Q: What does B3PW91 give for SrMg5Sb4 (P-3m1, no. 164)?
A: The calculated bandgap is 1.3 eV.

Q: What does r2SCAN give for ordered Ta3Al0.5Ga0.5 (Pm-3, no. 200)?
A: The calculated bandgap is 0.0 eV.

Q: What does r²SCAN+D3(BJ)-ATM give for In5GaAs3PSb2 (P1, no. 1) (+1.2% biaxial strain in the (010) plane)?
A: The calculated bandgap is 0.0 eV.

Q: What does LDA give for SrPt2ZnCd (I-4m2, no. 119)?
A: The calculated bandgap is 0.0 eV.